Simulation summary

Bi$_{2}$Mg$_{6}$N(111) surface (Fm$\bar{3}$m, No. 225) (5.2 Å slab) was studied in r2SCAN, where its N(E) within ~0.2 eV of E$_{F}$ equals 0.412 states/eV per atom.
Within LDA, the point defect V$_{\mathrm{Si}}^{0}$ (site 2 of 2) in NiSi$_{3}$Zr$_{2}$ (Fmmm, No. 69) (24-atom host supercell) is found to have a N(E) within ~0.4 eV of E$_{F}$ of 0.458 states/eV per atom.